First-principles data

| formula | symmetry | system | method | computed electronic band gap [eV] |
|---|---|---|---|---|
| Sn₅GeSi₁₀ | P2 | +1% equibiaxial strain in (100) | DFT-LDA | 0.00 |
| NbWS₂Se₂ | P3m1 | +3% equibiaxial strain in (0001) | r2SCAN+rVV10 | 0.00 |